Calculated properties

harmonic transition-state theory on rev-vdW-DF2 predicts that the reaction CNH2* → CNH* + H* on Al/Cu-terminated θ-CuAl2(101) (remark: this method missed its lab check on barriers) has a base-10 logarithm of the forward reaction rate constant in s⁻¹ at 200 °C of 4.8, a base-10 logarithm of the forward reaction rate constant in s⁻¹ at 300 °C of 6.3, a base-10 logarithm of the forward reaction rate constant in s⁻¹ at 400 °C of 7.4 and a log10 kb (s⁻¹ per site, unit coverages) at 300 °C of 3.8.

rev-vdW-DF2//r2SCAN+rVV10 gives the etch step (*Ge)2(*GeBr)GeBr + Br(g) → Ge-Br-Ge, with the radical bridging the two atoms whose bond has parted (Br• breaking the Ge-Ge dimer bond) on germanium (100)-(2×1) with a single bromine on each dimer atom (surface area of 1.28 nm² per cell) (remark: not checked against measurements; its electronic state is in doubt; without the halogen atom's spin-orbit coupling) an energy of adsorption before the reaction step (negative if bound) of -0.49 eV.

optB86b-vdW on r2SCAN geometries predicts that Ir_Ta in Ta4N3 [I4/mmm, No. 139] (B1-derived structure with ordered vacancies, energetically preferred inequivalent site) (remark: not checked against measurements) has an Ir impurity formation energy, referenced to bulk Ir and bulk Ta of 2.80 eV.

r2SCAN+rVV10//rev-vdW-DF2 gives the decomposition of surface-bound SiH3CH3 to surface-bound SiH2CH3 and H on Si-terminated MnP-type RhSi(011) (b < a < c) bearing a F precoverage of 10.1 per nm² (in-plane cell area 1.58 nm²) (remark: the same calculation in rev-vdW-DF2 missed its lab check on clean surfaces' barriers; the layer has a lower arrangement that the search missed; the surface itself rearranges; counts from the reactant's rearranged layer; may include a further rebuilding of the surface; the barrier may be too low, as DFT didn't follow the whole path; any barrier to entering the layer is left out) a transition-state energy relative to the gas-phase reactant of -0.76 eV.

DD-r2SCAN predicts that B on C's site next to a vacancy of C in 4H-SiC [P63mc] (on the quasi-cubic site of C and the quasi-cubic site of C, net spin 0 μB at charge +1 and 1 μB at charge 0) has a trap level Et − Ev (+1/0) of 2.04 eV and a trap depth Ec − Et (+1/0) of 1.46 eV.

r2SCAN ΔSCF on r2SCAN+rVV10 geometries gives a surface N atom (bonded to 3 Ga, and to F of the adsorbate; 0.1 Å below the adsorbate-free surface's top heavy atom) beside reacted SF6 (split into F3S (on N), F (on N) and 2 × F (on Ga)) on clean GaN(10-10) surface (adsorption density 1.01 nm⁻²) (remark: its lab check passed, but had no case like this; other products may be lower) an initial-state part of BE(N 1s) − BE(substrate N 1s) of 1.97 eV.

DFT (r2SCAN) gives interstitial gallium diffusion in c-BN (path: the lowest for long-range travel, charge +1) (remark: a rival form or path lies close; not checked against measurements) a migration volume (positive if pressure raises the barrier) of 0.2 Å^3, a strain derivative of the migration barrier for biaxial strain in the (001) plane (tensile positive), minimum over orientations of -70 meV/%, a maximum ∂Em/∂ε_biax over orientations, (001) plane, tensile strain positive of 106 meV/%, a (∂Em/∂ε)_min over orientations, uniaxial stress along [110], tension positive of -311 meV/% and a highest change in migration barrier per unit tensile strain over all orientations, uniaxial stress along [110] of 252 meV/%.

RPBE on r2SCAN geometries predicts that dissolved Re in ScAl [Pm-3m] (rich limits set by the pure elements or spontaneous vacancies, ignoring other compounds) (remark: the same calculation in r2SCAN missed its lab check) has an equilibrium activation energy Q for diffusion via Al vacancies in the Sc-rich limit, measured from its lowest-energy site of 3.12 eV and an equilibrium activation energy for diffusion by the Al vacancy mechanism, relative to its most stable site (Al-rich limit) of 3.98 eV.

PBEsol with a finer k-mesh on r2SCAN+rVV10 geometries gives a short-circuited MIM structure (insulator: wurtzite AlN(0001), electrodes: TiC(110)) (single-domain film of 8 cation layers, rocksalt TiC strained to the film lattice) (remark: the same calculation in HSE06 missed its lab check; an electrode reconstructed; an interface reacted) an electron barrier height for polarization directed away from the interface of 2.22 eV, an electron barrier Φe at the interface with positive bound polarization charge of 1.84 eV, a depth of the valence-band maximum below the electrode Fermi level (P away from the interface) of 1.98 eV and a depth of the valence-band maximum below the electrode Fermi level (P toward the interface) of 2.37 eV.

r2SCAN on r2SCAN+rVV10 geometries gives a Cl atom (bonded to Al, and to W of the surface; one of 2 alike) of intact adsorbed AlCl3 on bare W(110) (coverage 0.88 per nm²) (remark: at best metastable, as a reacted form is lower) a Bader effective charge of chlorine in the ground state of -0.75 e, a Bader charge on Cl in the core-hole state, including the charge of the hole of -0.12 e and an adsorbate Bader electron gain in the core-hole state (overstates charge transfer) of 0.70.

DFT (r2SCAN) gives a nearest-neighbor V_O–H_i pair in zircon-type ZrSiO4 (charge +1, Cs symmetry, atom: the defect's H, with 1 Si and 1 Zr as neighbours) (remark: the H fills the vacancy) a maximum eigenvalue of the atom's 3×3 on-site Hessian block (all other atoms frozen) of 15.0 eV/Å², an on-site IFC (intermediate axis, other atoms fixed) of 3.41 eV/Å², a self-force constant along the softest principal axis with the rest of the lattice frozen of 2.08 eV/Å² and a decrease in harmonic zero-point energy on replacing hydrogen with deuterium of 67 meV.

RPBE//r2SCAN+rVV10 predicts that the reaction O-AlBr2* + NH3 → O-AlBr(NH2)* + HBr (co-reactant's ligand exchange; following O-H* + AlBr3 → O-AlBr2* + HBr; the grafted Al is bonded to one O and one OH of the surface) on α-cristobalite SiO2(101) with 4.9 single silanols per nm² (1.63 nm² cell) (remark: r2SCAN+rVV10 missed its lab check on barriers; a lower path may exist; the saddle covers only part of the step; the saddle may be that of another motion) has a ΔE‡ relative to the adsorbed reactants of 2.12 eV and a transition state energy ETS referenced to the non-interacting reactants of 1.07 eV.

r2SCAN-D4/SMD//B3LYP-D4 gives the aqueous cleavage of the Si-B bond of SiH2(OH)-BH3⁻ (a cluster model of boron-doped silicon) by water (helped by NH3) (1 M etchant, +3 explicit H2O, direct reaction, no adduct formed) (remark: this method missed its lab check) a Gibbs free energy of the reactant complex relative to the separated reactants at 25 °C of 18.0 kJ mol⁻¹, a ΔG(TS1) relative to reactants at infinite separation, 2 H transfers, 25 °C of 120.3 kJ mol⁻¹, a Gibbs energy change on forming the intermediate (bond not yet broken) from the isolated reactants at 25 °C of 43.5 kJ mol⁻¹, a Gibbs energy of the second transition state relative to the separated reactants (Si-O forms, Si-B breaks and 2 H transfers, 25 °C) of 54.1 kJ/mol and a Gibbs free energy change from the separated reactants to the product complex at 25 °C of -80.2 kJ mol⁻¹.

r2SCAN with half a core hole predicts that an O atom (of a hydroxyl; neighbours Zn at 2.11 Å (which has 4 O), In at 2.17 Å (5 O), In at 2.34 Å (6 O); H at 0.980 Å; 0.98 Å from the defect) at interstitial H (charge +1; as a hydroxyl; nearest metals Zn at 2.4 Å, In at 2.5 Å, Zn at 2.7 Å, In at 2.8 Å and Ga at 2.8 Å) in a-InGaZnO (In:Ga:Zn = 3:1:2) (remark: such values missed their lab check; a learned potential made the glass) has a shift in the O K-edge absorption threshold with respect to the same atom without the defect of 2.30 eV and an O K-edge XAS centroid shift vs. the same atom in the defect-free structure of 1.11 eV.

r2SCAN+rVV10 gives the reaction Zr-O + CH3OH → Zr-OCH3 + H-O of one molecule with one Zr-O bond in amorphous ZrO2 (at one 2.01 Å bond picked for a low transition state, with the attacked Zr bonded to 7 O, and the leaving O to 2 Zr at an angle of 150° to the bond) (remark: this method missed its lab check on reaction energies; a learned potential made the glass; other bonds change too; the search is unsure in glasses with a metal; the molecule falls apart with no barrier; includes a lasting rearrangement of the glass) an overall reaction energy from the free gas molecule and guest-free glass to the product (negative if downhill) of -0.26 eV.

hybrid DFT (HSE06) gives Li on Al's site next to O on N's site in wurtzite AlN [P63mc] (charge 0, spin 1/2, about Cs symmetry, nucleus: N with 3 Al at 1.82 to 1.85 Å and 1 Li at 1.92 Å, 3.31 Å from the atom with the most spin, mean of 2 alike) a principal component of A(¹⁴N) with the smallest absolute value of 1.32 MHz, a nitrogen-14 hyperfine interaction tensor eigenvalue with the middle absolute value of 1.33 MHz, a largest-magnitude principal value of the ¹⁴N hyperfine tensor of 8.25 MHz and a core spin-polarisation contribution to the ¹⁴N Fermi contact term of -2.17 MHz.

LAK with a full core hole on r2SCAN geometries predicts that an O atom (neighbours In at 2.19 Å (which has 6 O), In at 2.20 Å (6 O), In at 2.24 Å (6 O), In at 2.36 Å (6 O), In at 2.46 Å (6 O)) in a-InGaZnO (In:Ga:Zn = 4:1:1) (sample 6, generated by quenching, no defect introduced, smeared by 1 eV, energy axis anchored to the peak position measured for ZnO) (remark: such values missed their lab check; a learned potential made the glass) has an O K-edge absorption onset at a cross section of 0.25 Mb of 532.02 eV, an intensity-weighted mean energy of the O K-edge absorption (528–548 eV) of 537.89 eV, an O K-edge NEXAFS peak position (1st of 2) of 534.2 eV and an O K-edge NEXAFS peak energy (2nd peak out of 2) of 538.0 eV.

LAK on r2SCAN geometries predicts that an O atom (bonded to 4 Zn; 3.14 Å from the defect) at an O vacancy (charge +2; the missing O was bonded to 1 Ga and 3 Zn; nearest metals Ga at 2.1 Å, Zn at 2.4 Å, Zn at 2.4 Å, Zn at 2.6 Å and Zn at 3.3 Å) in amorphous GaZnO_x (Ga/Zn = 1/2) (remark: such values missed their lab check; a learned potential made the glass; includes a lasting rearrangement of the glass; the sign means little, as η is near 1) has a nuclear quadrupole coupling constant C_Q of ¹⁷O of 1.53 MHz.

rev-vdW-DF2//r2SCAN+rVV10 gives the reaction H(surface) + HCl(g) → Cl(surface) + H2(g) on diamond(100)-(2×1), with one H on each dimer atom, after replacing 4.0 H per nm² by Cl (1.01 nm² cell) (remark: r2SCAN+rVV10 missed its lab check on metals) a mean differential reaction energy over the range from zero to this coverage of 0.55 eV and an average reaction energy from 1.0 per nm² to this coverage of 0.56 eV.

DFT (r2SCAN) gives Al on a Si site at the Si-terminated NiSi2(111)/O-terminated α-quartz SiO2(0001) coincidence interface (Si-site substitutional solute 3.6 Å off the interface plane, 1 solute per 0.88 nm², 7:4 surface-cell ratio, 19.1° in-plane rotation, SiO2 under 2.4% and 2.4% strain) (remark: not checked against measurements; an idealized interface, with no sites tried inside the SiO2; the partner has distorted) a segregation energy E_seg (zero: solute substituting in bulk NiSi2, negative: bound) of 0.41 eV.

transition-state theory on CCSD(T)//PBE0-D3(BJ) gives the gas-phase reaction RuHI2 → RuI + HI (remark: not checked against measurements; the saddle lies below the separated products; spin-orbit coupling is treated only roughly; the program warned about an electronic state) a common logarithm of the unimolecular rate coefficient in the high-pressure limit (s⁻¹), 400 °C of -0.6.

HSE06 ΔSCF on r2SCAN+rVV10 geometries gives an F atom (bonded to C, and to Hf of the surface) of intact adsorbed CH3F on monoclinic HfO2(-111) hydroxylated to 2.3 bridged and 2.3 terminal OH groups/nm² (adsorption density 0.76 nm⁻²) (remark: its lab check passed, but had no case like this) a BE(F 1s) relative to E_vac of the surface prior to adsorption (single-line experimental calibration) of 692.48 eV.

r2SCAN+rVV10//rev-vdW-DF2 predicts that the elementary step Ti(CH3CH(CH3)O)3(ads) → Ti(CH3CH(CH3)O)2(ads) + CH3CH(CH3)O(ads) on the Si/Ti termination of Ti5Si3(0001) (remark: this method puts whole depositions too far uphill; run without spin, with rev-vdW-DF2's change with spin added; the program warned about an electronic state) has a ΔrE for separately adsorbed species of -0.70 eV.

PBE0-D3(BJ)/SMD//B3LYP-D4 predicts that the aqueous H2O2 + HCl oxidation of the Si–H bond of Si(OH)–H on the edge of a Si₁₀ cage (H-capped cluster model of Si(100)) (stepwise oxidation mechanism, with 3 additional explicit waters, etchant as a preformed complex at 1 M) (remark: this method missed its lab check; in ωB97M-V/SMD it lies below a neighboring minimum, so is no barrier from that side) has a G(TS2) − G(separated reactants) for H transfer at 25 °C of 47.4 kJ mol⁻¹.

harmonic transition-state theory on rev-vdW-DF2 predicts that the reaction CH3OH* → CH3O* + H* on Ir(211) precovered with 12.8 F per nm² (1.09 nm² cell) (remark: this method missed its lab check on clean surfaces' barriers; the barrier may be far too high, as the path may not begin at the reactant's lowest pose) has a base-10 logarithm of the forward reaction rate constant in s⁻¹ at 200 °C of -5.0, a base-10 logarithm of the forward reaction rate constant in s⁻¹ at 300 °C of -1.9 and a base-10 logarithm of the forward reaction rate constant in s⁻¹ at 400 °C of 0.3.

CCSD(T)//ωB97X-D3(BJ) predicts that the gas-phase ion-pair formation e⁻ + Co(CO)(NO)(NCMe) → Co(CO)(NO)⁻ + MeCN⁺ + e⁻ (NCMe: acetonitrile) (remark: not checked against measurements; some of this molecule's thresholds have a large triples correction) has a 0 K thermochemical threshold energy of 12.02 eV.

LAK on r2SCAN geometries gives an In atom (bonded to 5 O; 3.93 Å from the defect) at an O vacancy holding one H (charge -1; as H on metal; the missing O was bonded to 3 In and 1 Ga; nearest metals Ga at 1.7 Å, In at 1.9 Å, In at 2.4 Å, In at 2.5 Å and In at 3.6 Å) in amorphous In-Ga oxide (In:Ga = 3:1) (remark: such values missed their lab check, which had only other elements; a learned potential made the glass; it may ionize in a larger cell; metals trap two of the electrons, and in HSE06 such forms are almost never as stable as charge +1) a quadrupole coupling constant C_Q of ¹¹⁵In of 330 MHz.

DFT (r2SCAN) gives an O atom (bonded to 2 In and 1 Ga at 1.84 to 2.17 Å) in amorphous In-Ga oxide (In:Ga = 1:2) (defect-free, quenched sample 7) (remark: such values missed their lab check; a learned potential made the glass) a nuclear quadrupole coupling constant C_Q of ¹⁷O of 4.11 MHz and a quadrupole asymmetry parameter η of 0.31.

PBEsol on r2SCAN geometries gives gallium diffusing by the vacancy mechanism in ZrB2 [P6/mmm, No. 191] (Zr-substitutional, in a pair with V_Zr, rich limits at Δμi = 0 or zero vacancy formation energy, whichever is reached first, without other compounds) (remark: the same calculation in r2SCAN missed its lab check; may not be converged with the cell's size; diffusion in real samples may be far faster) an activation energy for diffusion including vacancy formation in the zirconium-rich limit of 10.20 eV and an activation energy for diffusion including vacancy formation in the boron-rich limit of 6.95 eV.

G0W0@ωB97X-D3(BJ)//ωB97X-D3(BJ) gives gaseous SnF(NH2)3 (name: triamidofluorotin) (remark: not checked against measurements) a binding energy of the occupied level numbered 8 from the HOMO, degenerate sets counted once of 34.8 eV.

ωB97M-V//ωB97X-D3(BJ) gives the product complex of the gas-phase protolysis Rh(EtCp)(chd) + PH3 → Rh(PH2)(chd) + EtCpH (singlet; EtCpH: 1-ethylcyclopentadiene, chd: 1,3-cyclohexadiene) (remark: not checked against measurements) a ΔH(298 K) relative to separated reactants of 44.4 kJ mol⁻¹.

HSE06 on r2SCAN geometries gives a Ga atom (bonded to 4 O; to 5 O without the defect; 3.77 Å from the defect) at an O vacancy with one H 2.7 Å away (charge -1; as H on metal; the missing O was bonded to 1 In and 3 Zn; the metals nearest to the vacant site are In at 1.4 Å, Zn at 2.2 Å, Zn at 2.4 Å, Zn at 3.0 Å and In at 3.2 Å) in amorphous InGaZnO4 (remark: such values missed their lab check; a learned potential made the glass; metals trap two of the electrons, and in HSE06 such forms are almost never as stable as charge +1; includes a lasting rearrangement of the glass) a ⁷¹Ga QCC (C_Q) of 28.4 MHz.